{"formula": "boron substituting for germanium with added hydrogen close to the interface between GeO₂ and Ge(001)", "case": "3.6 Å deep in Ge, measured from interface 1", "xc": "DFT-r2SCAN", "remark": "one site in one model; shallow levels aren't counted", "equilibrium trap charge state with EF at Ev of Ge [e]": 0.00, "defect charge state with the Fermi level at the Ge conduction band edge [e]": -1}